Computed values

Formula; Space group; System; Method; Remark; Result
GeSiCSn; Cm, no. 8; -; PBE; doubtful: it includes the strain energy of another functional's geometry; formation energy 0.45 eV per atom
LiGaSiO4; I2_12_12_1, no. 24; external pressure of 3 GPa; PBEsol; -; electron effective mass 0.42 electron masses
HSnPO3; -; ultrathin sheet; PBEsol; -; electron affinity 2.02 eV
CuNi2O3; C2/m; -0.8% uniaxial strain along [001]; PBEsol; -; magnetic moment 0.06 μB per atom